Simulation summary

r2SCAN meta-GGA gives Cd$_3$MnTe$_4$ (space group R3m, #160) (opposite spins on successive (10$\bar{1}$0) layers) a cell volume per atom of 34.4 Å3/atom.
r2SCAN meta-GGA gives PtCuGaIn (space group F$\bar{4}$3m, #216) a cell volume per atom of 15.8 Å3/atom.
PBEsol+D3(BJ) predicts that MgCuSTe (space group P4/mmm, #123) (under 4.5 GPa) has a cell volume per atom of 17.7 Å3/atom.
DFT (PBEsol) predicts that CoAuCuBi$_3$ (space group P$\bar{3}$m1, #164) ((11$\bar{2}$0)-plane biaxial strain: -2.4%) has a cell volume per atom of 20.9 Å3/atom.
r2SCAN meta-GGA predicts that Pd$_2$Si$_5$GeP$_4$ (space group P1, #1) has a cell volume per atom of 17.5 Å3/atom.
r2SCAN meta-GGA predicts that Li2MgZnN2 (space group R3m) has a cell volume per atom of 9.9 Å3/atom.
SCAN+rVV10 predicts that BeSe$_2$ (space group Pnnm, #58) has a cell volume per atom of 17.6 Å3/atom.
DFT (PBEsol) gives ScHfNi$_4$Al$_2$ (space group P$\bar{6}$m2, #187) a cell volume per atom of 14.1 Å3/atom.
MACE-MPA-0 (machine-learned potential) predicts that ZrTaW$_2$C$_4$ (space group C2/m, #12) (under 4.5 GPa) has a cell volume per atom of 11.1 Å3/atom.
DFT (PBEsol) predicts that CoCu (space group Pm$\bar{3}$m, #221) has a cell volume per atom of 10.9 Å3/atom.
vdW-DF gives TiCo (space group Pm$\bar{3}$m, #221) a cell volume per atom of 13.6 Å3/atom.
HSE06 hybrid DFT predicts that YVS4 (space group I41/a) has a cell volume per atom of 21.5 Å3/atom.
r2SCAN meta-GGA predicts that GdInSe2 (space group R-3m) has a cell volume per atom of 29.2 Å3/atom.
N12 predicts that VCuZn$_2$ (space group P4/mmm, #123) (remark: not the ground state) has a cell volume per atom of 13.2 Å3/atom.
PET-OMat-S (machine-learned potential) gives Co2PdSiO4 (space group Fmm2) a cell volume per atom of 12.2 Å3/atom.
DFT (PBEsol) gives Au$_5$Al (space group P4/mmm, #123) ((001)-plane biaxial strain: +0.8%) a cell volume per atom of 16.9 Å3/atom.